{"compound": "TiPdGe", "space_group": "P-6m2", "system": "(11-20) surface, 4.3 Å film", "method": "GGA-PBEsol", "workfunction [eV]": 4.6}
{"compound": "MoBiF6", "space_group": "R-3", "system": "(10-10) surface plane, 4.9 Å film", "method": "HISS", "electron affinity [eV]": 3.1}
{"compound": "Co7Al", "space_group": "Fm-3m", "system": "neutral Al-on-Co antisite (next to 12 Co), 32-atom cell", "method": "HSE06 hybrid DFT", "remark": "doubtful: the cells may be in different spin or electronic states, so their differences needn't come from the stated change", "density of electronic states g(E) within roughly 0.4 eV on either side of the Fermi level [states/eV per atom]": 0.265, "DOS spin polarization near EF [%]": -11.41, "total magnetization of the cell [μB]": 43.15, "largest on-site spin moment [μB]": 1.757}
{"compound": "Nb7Ir6", "space_group": "R-3m", "system": "(10-11) surface plane, 8.9 Å film", "method": "DFT-LDA", "workfunction [eV]": 4.3}
{"compound": "Ca2H3Br", "space_group": "P-3m1", "system": "(11-20) surface plane, 11.6 Å film", "method": "HSE06 hybrid DFT", "valence band maximum below the vacuum level [eV]": 3.9}
{"compound": "InBi3Te4", "space_group": "I4/mmm", "method": "r2SCAN meta-GGA", "density of electronic states g(E) within roughly 0.2 eV on either side of the Fermi level [states/eV per atom]": 0.501}
{"compound": "K2TlVSe4", "space_group": "I-42m", "method": "HSE12", "calculated band gap Eg [eV]": 2.6}
{"compound": "Cd4S3Te", "space_group": "Cm", "system": "(010) surface plane, 6.4 Å film", "method": "GGA-PBEsol", "surface energy [J/m²]": 0.3}
{"compound": "Rb2NiF5", "space_group": "P4/mmm", "method": "r2SCAN meta-GGA", "a-axis lattice constant [Å]": 5.975, "c lattice constant [Å]": 4.033}
{"compound": "K2MnHgCl6", "space_group": "P-1", "system": "(110) surface plane, 10.8 Å film", "method": "GGA-PBEsol", "remark": "not the ground state", "magnetic moment per atom [μB per atom]": 0.5}
{"compound": "Ir3Co", "space_group": "R-3m", "system": "(11-20) surface plane, 5.4 Å film", "method": "BEEF-vdW", "magnetic moment per atom [μB per atom]": 0.5}
{"compound": "Sc4SbS3", "space_group": "P63/mmc", "system": "neutral missing scandium atom (v_{Sc}) (next to 6 S), 48-atom cell, from the pure elements", "method": "HSE06 hybrid DFT", "remark": "doubtful: it includes the strain energy of another functional's geometry", "formation energy E_f [eV]": 0.8}